{"formula": "LuNiSn", "sg": "Pnma", "case": "(101) surface", "xc": "r2SCAN", "remark": "on (101), next to Lu and Ni", "r2SCAN dissociative adsorption energy of NH3 (adjacent fragments) [eV]": -2.32}
{"formula": "yttrium gallium telluride (Y4GaTe3)", "sg": "P63/mmc", "case": "(10-10) slab", "xc": "r2SCAN", "remark": "on (10−10), next to Ga and Y", "r2SCAN dissociative adsorption energy of NH3 (adjacent fragments) [eV]": -1.56}
{"formula": "B20 MnSi", "case": "(100) slab", "xc": "r2SCAN", "remark": "on (100), N next to Mn, H to Si", "r2SCAN dissociative adsorption energy of NH3 (adjacent fragments) [eV]": -0.10}
{"formula": "HfSiO", "sg": "P4/nmm", "case": "(101) slab", "xc": "r2SCAN", "remark": "on (101), N next to Hf, H to Si", "r2SCAN dissociative adsorption energy of NH3 (adjacent fragments) [eV]": -0.83}